According to GGA-PBEsol, a neutral arsenic-site vacancy in Rb2KAs in P6_3/mmc (32-atom supercell, elemental reference states) has an E_f of 2.20 eV.
At the GGA-PBEsol level, Sc substituting for Zr (4-fold site) in Zr5Ni4Al in P4/m (1 in 15) shows a substitution energy E_sub of -0.13 eV.
At the MACE-MPA-0 (machine-learned potential) level, Bi substituting for Se (site 4 of 6) in TeSe3O in P1 (1 in 18) shows a substitution energy E_sub of 0.76 eV.
According to GGA-PBEsol, La2Sc4Ge3O2 in I4/mmm has an average DOS within approximately ±0.4 eV of the Fermi level of 0.577 states/eV per atom, a Voigt–Reuss–Hill shear modulus of 54.05 GPa, an E_VRH of 134.3 GPa, a C11 of 176.1 GPa, a C12 of 79.44 GPa and a C13 of 35.64 GPa.
At the r²SCAN level, a (10-10)-oriented K2AgVCl6 surface in P-3m1 (5.9 Å thick film) shows a CBM depth below vacuum of 4.44 eV.
At the LDA+SOC level, FeSi in Pm-3m shows an average DOS within approximately ±0.4 eV of the Fermi level of 0.494 states/eV per atom.
At the r²SCAN level, a neutral cadmium-site vacancy (next to 4 Se) in ordered Cd0.4Zn0.6S0.2Se0.8 in R3m (30-atom simulation cell) (remark: doubtful: the moment doesn't fit the electron count, so bands are partly filled on this k-mesh) shows a net spin magnetization integrated over the cell of 0.838 Bohr magnetons and a maximum atom-resolved spin moment of 0.109 Bohr magnetons.
At the rVV10 level, a gallium substitutional on germanium (next to 3 Hf and 6 Rh) in HfRhGe in P31m (1 in every 9 substituted) shows an average DOS within approximately ±0.4 eV of the Fermi level of 0.592 states/eV per atom.
According to HISS, ZrPtNi2Pd2 in Imm2 has an atomic volume of 14.3 Å3/atom.
At the PBEsol+SOC level, the (010) surface of USi in Pnma (3.5 Å film) shows a surface formation energy of 1.45 J/m^2.
According to r2SCAN+SOC, the (100) surface of Ag4Zn5 in I4/mmm (12.4 Å film) has a vacuum work function of 4.17 eV.
According to HSE, a neutral zinc-site vacancy (site 3 of 7) in ordered Mg0.125Zn0.875O in Cm (32-atom simulation cell) has a calculated maximum gap around the Fermi energy of 1.893 eV, a calculated gap between the highest occupied and lowest unoccupied levels of 0.312 eV, a net spin magnetization integrated over the cell of 2 Bohr magnetons and a maximum atom-resolved spin moment of 0.509 Bohr magnetons.
According to GGA-PBEsol, the (11-20) surface of TiAuAl in P63/mmc (4.4 Å film) has a vacuum work function of 4.77 eV.
At the r²SCAN level, a (100)-oriented CoSn4 surface in P4/nbm (6.2 Å thick film) shows a mean NN distance of 2.679 Å, a z_max − z_min of the slab's atomic positions of 4.133 Å and a shortest interatomic distance d_min of 2.568 Å.
According to r2SCAN+D3(BJ), a neutral nitrogen-site vacancy (site 4 of 6) in Mg3Y2Si3N8 in Pm (32-atom supercell, elemental reference states) (remark: doubtful: it includes the strain energy of another functional's geometry) has an E_f of 3.84 eV.
At the evGW0@PBEsol level, Cs3TeO4F in P-43m shows a calculated E_gap of 6.66 eV.